Simulation summary

- KNa2HSe2 (space group P63mc): DFT (r2SCAN) ρ 2.58 g cm⁻³, formation energy ΔE_cp relative to the most competing phases 47 meV/atom, E_coh per atom 2.73 eV atom⁻¹
- CsNi2Se2 (space group Cmmm, no. 65): DFT (r2SCAN) ρ 5.77 g cm⁻³, formation energy ΔE_cp relative to the most competing phases 75 meV/atom, E_coh per atom 3.64 eV atom⁻¹, density of states at the Fermi energy 0.55 per eV per atom
- Sr11In4 (space group Pm-3m), no spin: DFT (r2SCAN) ρ 3.91 g cm⁻³, E_coh per atom 2.21 eV atom⁻¹, density of states at the Fermi energy 0.569 per eV per atom
- Ca8Si19O40F12 (space group P1, no. 1): DFT (r2SCAN) ρ 2.59 g cm⁻³, formation energy ΔE_cp relative to the most competing phases 46 meV/atom, E_coh per atom 6.19 eV atom⁻¹
- PbHfO3 (space group Amm2): DFT-LDA ρ 10.43 g cm⁻³
- K2PbO2 (space group P-1, no. 2): DFT (r2SCAN) ρ 4.68 g cm⁻³, formation energy ΔE_cp relative to the most competing phases -9 meV/atom, E_coh per atom 3.44 eV atom⁻¹
- Hf2BiH2 (space group P-3m1, no. 164): rev-vdW-DF2 ρ 12.71 g cm⁻³, density of states at the Fermi energy 0.622 per eV per atom
- AuSbSe (space group Pca2_1, no. 29): r²SCAN+D4 ρ 8.49 g cm⁻³, formation energy ΔE_cp relative to the most competing phases 33 meV/atom
- ErCd2In (space group Cmcm, no. 63): DFT (r2SCAN) ρ 9.12 g cm⁻³, density of states at the Fermi energy 0.398 per eV per atom
- Hf4Mo3Pt (space group Im-3m, no. 229): DFT (PBE) ρ 13.64 g cm⁻³, formation energy ΔE_cp relative to the most competing phases 75 meV/atom, E_coh per atom 6.57 eV atom⁻¹, density of states at the Fermi energy 1.01 per eV per atom
- TeIBr (space group P2_1/m, no. 11): optB86b-vdW ρ 5.31 g cm⁻³, formation energy ΔE_cp relative to the most competing phases 30 meV/atom
- CaMgGa (space group P-62m, no. 189): DFT (r2SCAN) ρ 3.06 g cm⁻³, formation energy ΔE_cp relative to the most competing phases -16 meV/atom, E_coh per atom 2.61 eV atom⁻¹, density of states at the Fermi energy 0.61 per eV per atom
- LiPbAlS4 (space group I-4, no. 82): DFT (r2SCAN) ρ 3.62 g cm⁻³, formation energy ΔE_cp relative to the most competing phases 178 meV/atom, E_coh per atom 3.68 eV atom⁻¹
- ScBeAlSi2 (space group P3m1, no. 156): DFT (r2SCAN) ρ 2.65 g cm⁻³, formation energy ΔE_cp relative to the most competing phases 130 meV/atom, E_coh per atom 4.41 eV atom⁻¹, density of states at the Fermi energy 0.18 per eV per atom
- Pb2WO5 (space group Cc, no. 9): DFT (r2SCAN) ρ 9.29 g cm⁻³, E_coh per atom 5.34 eV atom⁻¹
- CaZnNBr (space group Cmcm, no. 63): DFT (r2SCAN) ρ 3.80 g cm⁻³, formation energy ΔE_cp relative to the most competing phases -9 meV/atom, E_coh per atom 3.64 eV atom⁻¹